DFT results

We ran r2SCAN meta-GGA on an O atom (bonded to 1 Ga and 2 Zn; 3.85 Å from the defect) at interstitial H (charge +1; as a hydroxyl; nearest metals In at 2.3 Å, Zn at 2.4 Å, Zn at 2.4 Å, Ga at 2.7 Å and In at 2.8 Å) in amorphous InGaZnO4 (cooled at 3 K/ps) (remark: not checked against measurements; a learned potential made the glass; includes a lasting rearrangement of the glass; without the cell's charged background, about 0.2 eV higher per unit of positive charge; with the core hole its sign may differ) and found that its initial-state O 1s binding-energy shift (relative to its element's mean in the defect-free film) is -0.37 eV and its initial-state O 1s binding-energy shift (relative to the same atom without the defect) is -0.07 eV. We ran transition-state theory on optB88-vdW//r²SCAN+rVV10 on Mo(CO)6 adsorbed on a full inhibitor layer of butanoic acid (bound by nPrCOOH → C4H7O* + O* + ½ H2; 3.9 per nm²) on clean (110) facet of Mo (10 Pa gas pressure, 1.54 nm² cell) (remark: not checked against measurements; with estimated vibrations) and found that its log10 of the equilibrium fractional coverage by the intact molecule, ignoring reactions (250 °C) is -7.4. When the gas-phase reaction BF3 + NH3 → BF2(NH2) + HF is calculated with transition-state theory on ωB97M(2)//PBE0-D3(BJ) (remark: not checked against measurements; the barrier from the reactants' complex may be much higher), the log10 of the rate per molecule in s⁻¹ under 100 Pa of the co-reactant (200 °C) is -4.6, the log10 of the rate per molecule in s⁻¹ under 100 Pa of the co-reactant (300 °C) is -3.3 and the log10 of the rate per molecule in s⁻¹ under 100 Pa of the co-reactant (400 °C) is -2.3. We ran r2SCAN meta-GGA on a Hf–B defect pair (Hf_Si–B_Si) in beta-Si3N4 (charge -1, C1 but nearly Cs symmetry, local vibrational mode: the 2nd highest of 3, in a phonon gap) (remark: its lab check passed, but had no case like this) and found that its harmonic wavenumber is 815 cm-1 and its harmonic wavenumber (¹⁰B in place of ¹¹B at the defect's B) is 823 cm-1. We ran RPBE//rev-vdW-DF2 on the elementary step NH3* + Cl* ⟶ NH2* + HCl* on Cl-precovered Rh(111) at 4.0 Cl per nm² (supercell area of 1.01 nm²) (remark: only an estimate, as no saddle converged) and found that its activation barrier from the separately adsorbed reactants is 1.66 eV. We ran r²SCAN+rVV10 on HfO2 (amorphous, initially bare) after HCl adsorption to a surface coverage of 0.8 per square nanometer (1.20 nm² supercell) (remark: one patch of a glass that a learned potential made) and found that its mean Bader charge (added H bonded to 1 O) is 0.61 e and its mean H-O bond length (added H bonded to 1 O) is 0.961 Å. When gaseous Ge(vinyl) (name: vinylgermanium) is calculated with ωB97M-V//ωB97X-D3(BJ), the Ge 4p share of the extra electron's orbital in the relaxed anion is 84 %, the C 2p share of the extra electron's orbital in the relaxed anion is 16 % and the root-mean-square radius of the extra electron's orbital in the relaxed anion is 2.1 Å. We ran B2GP-PLYP-D3(BJ)//ωB97X-D3(BJ) on dissociative electron attachment to gas-phase PbBr3 yielding Br⁻ and PbBr2 (remark: not checked against measurements) and found that its thermochemical threshold energy at 0 K is -2.41 eV. When an O atom (bonded to 2 In, 1 Ga and 1 Zn; 2.27 Å from the defect) at an O vacancy (charge +2; the missing O was bonded to 2 In, 1 Ga and 1 Zn; nearest metals Zn at 2.0 Å, In at 2.2 Å, Ga at 2.3 Å, In at 2.6 Å and Zn at 3.1 Å) in amorphous In-Ga-Zn oxide (In:Ga:Zn = 4:2:3) is calculated with HSE06 on r²SCAN geometries (remark: such values missed their lab check; a learned potential made the glass), the quadrupole coupling C_Q of ¹⁷O is 3.45 MHz. We ran PBEsol + Boltzmann transport with a constant mean free path on Pd3S [Cmcm] (r2SCAN structure, axes b < c < a) (remark: not checked against measurements) and found that its transverse orbital magnetoresistance Δρ/ρ (averaged over three axes, with field times mean free path at 100 T nm) is 3.4 %, its transverse orbital magnetoresistance Δρ/ρ (averaged over three axes, with field times mean free path at 1000 T nm) is 63 %, its longitudinal orbital magnetoresistance Δρ/ρ (averaged over three axes, with field times mean free path at 100 T nm) is 1.6 % and its longitudinal orbital magnetoresistance Δρ/ρ (averaged over three axes, with field times mean free path at 1000 T nm) is 27 %. When the capture of a free electron by vapor-phase Bi(NH2)3 with dissociation to Bi(NH2)2⁻ + NH2 is calculated with CCSD(T)//ωB97X-D3(BJ) (remark: not checked against measurements), the thermochemical threshold energy at 0 K is 1.34 eV. When the reaction H2* → 2 H* on Si-terminated CoSi2(111) precovered with 13.5 Si per nm² (1.12 nm² cell) is calculated with harmonic transition-state theory on RPBE//rev-vdW-DF2 (remark: the saddle has no imaginary mode on a rigid slab), the log10 of the forward rate constant in s⁻¹ (200 °C) is 2.4, the log10 of the forward rate constant in s⁻¹ (300 °C) is 3.7, the log10 of the forward rate constant in s⁻¹ (400 °C) is 4.6, the log10 of the backward rate constant in s⁻¹ (300 °C, per site at unit coverages) is 1.1 and the log10 of the reaction probability per collision from the gas (300 °C) is -8.9.